Simulation summary

We ran HSE06 on Au₇Li (I4/mmm, no. 139) and found that its DOS near EF (about ±0.2 eV) is 0.252 states/eV per atom, its Voigt–Reuss–Hill shear modulus is 28.08 GPa, its VRH Young's modulus is 78.53 GPa, its C11 is 154.0 GPa, its C12 is 117.2 GPa and its C13 is 116.6 GPa.

We ran r2SCAN+rVV10 on Ta2CdBr6 (C2/m) and found that its DOS near EF (about ±0.2 eV) is 0.239 states/eV per atom.

We ran LDA on Ba₃Ga₂Ge₂ (Immm, no. 71) (-1.2% biaxial strain in the (001) plane) and found that its DOS near EF (about ±0.2 eV) is 0.396 states/eV per atom.

We ran r2SCAN+D3(BJ) on Sc₅SeS₄ (Immm, no. 71) (-1.5% uniaxial strain along [100]) and found that its DOS near EF (about ±0.2 eV) is 0.528 states/eV per atom, its strain-induced change in total energy is 1.457 meV/atom and its uniaxial tensile stress (negative in compression) is -1.722 GPa.

When MgHf₂B₆ (P6/mmm, no. 191) is calculated with HSE03, the DOS near EF (about ±0.2 eV) is 0.141 states/eV per atom.

We ran PBEsol on Mn2Ir4GaAl (P4/mmm) and found that its DOS near EF (about ±0.2 eV) is 0.614 states/eV per atom, its spin polarisation in the vicinity of the Fermi level is 95.68 %, its maximum local spin moment is 3.405 μB, its orbital moment of the most magnetic element is 0.098 μB, its Voigt–Reuss–Hill shear modulus is 103.1 GPa and its VRH Young's modulus is 272.5 GPa.

We ran HSE06 on NbZnCd₂In₃ (C2/m, no. 12) and found that its DOS near EF (about ±0.2 eV) is 0.236 states/eV per atom.

When Sr₃Ag₄Si₂ (C2/m, no. 12) is calculated with SG4, the DOS near EF (about ±0.2 eV) is 0.479 states/eV per atom.

When W₃Pt (Pm3̄n, no. 223) is calculated with r2SCAN, the DOS near EF (about ±0.2 eV) is 0.874 states/eV per atom.

We ran LDA on Ir₃Ag₄Cu (P2/m, no. 10) and found that its DOS near EF (about ±0.2 eV) is 1.056 states/eV per atom.

We ran LDA on Ta₂Si (I4/mcm, no. 140) and found that its DOS near EF (about ±0.2 eV) is 0.572 states/eV per atom.

When CuInNiSn₂ (P3m1, no. 156) is calculated with r2SCAN, the DOS near EF (about ±0.2 eV) is 0.396 states/eV per atom.

We ran HSE03 on Ti3HfNb2GeSi2 (Amm2) and found that its DOS near EF (about ±0.2 eV) is 0.278 states/eV per atom.

When Ba2CoSeO6 (Fm-3m) is calculated with PBEsol+SOC, the DOS near EF (about ±0.2 eV) is 0.664 states/eV per atom, the maximum local spin moment is 2.488 μB and the magnitude of the largest atomic orbital magnetic moment is 0.352 μB.

We ran r2SCAN on MoTiGaC (P3̄m1, no. 164) and found that its DOS near EF (about ±0.2 eV) is 0.291 states/eV per atom.

When ScHfIrCo (F4̄3m, no. 216) is calculated with HSE06, the DOS near EF (about ±0.2 eV) is 0.213 states/eV per atom, the spin polarisation in the vicinity of the Fermi level is 64.48 % and the maximum local spin moment is 1.667 μB.